First-principles data

DFT-HSE06 run on La₂AgAs₂O (space group No. 12) finished: calculated bandgap = 0.47 eV
r²SCAN+rVV10 run on IrB (space group No. 194), B-site Al, 1-in-16 replacement (remark: doubtful: it includes the strain energy of another functional's geometry) finished: substitution energy = 0.79 eV
rev-vdW-DF2 run on Zn₂SSe (space group No. 8), neutral missing Se atom (site 2 of 4), 32-atom supercell, elemental reference states (remark: doubtful: it includes the strain energy of another functional's geometry) finished: defect formation enthalpy ΔHf = 3.11 eV
DFT-HSE06 run on Cu₂GeS₂Se (010) (space group No. 44), 11.2 Å slab finished: conduction band minimum below the vacuum level = 4.36 eV
HISS run on Pd₃Te₂ (0001) (space group No. 155), 7.9 Å slab finished: work function = 5.50 eV
PET-OMat-S+D3(BJ) (machine-learned potential) run on Sn4PtS10 (space group P-3m1), neutral Pt-on-Sn antisite (site 2 of 2), 45-atom cell, from the pure elements finished: defect formation enthalpy ΔHf = 0.02 eV
DFT-r2SCAN run on Mg₂Al₃GaO₈ (space group No. 166) (remark: doubtful) finished: directionally averaged hole effective mass (harmonic mean) = 2.147 mₑ
DFT-r2SCAN run on Fe2CuAl3 (space group P4/mmm), (110) surface, 4.1 Å film finished: work function = 4.54 eV
PBEsol+DMFT run on Ba₂LaRuO₆ (space group No. 148) (remark: not the ground state) finished: maximum long-time d-shell magnetic moment in the paramagnetic phase = 2.409 μB, largest equal-time local magnetic moment of any d shell = 2.719 μB
DFT-PBEsol run on Cd₇S₄Se₃ (space group No. 160), neutral missing S atom (site 3 of 4), periodic cell with 42 atoms finished: mean outward displacement of first-shell atoms from the defect site = -0.259 Å, maximum atomic displacement in the host lattice = 0.709 Å
rVV10 run on TaSn2Se6 (space group C2/m) (remark: without LO-TO splitting) finished: top zone-centre optical mode = 210 cm-1
PET-MAD-S 1.6 (machine-learned potential) run on ScHf5C6 (space group C2/m), Nb substituting for Hf (site 1 of 3), 1 in 20 finished: substitution energy = 0.33 eV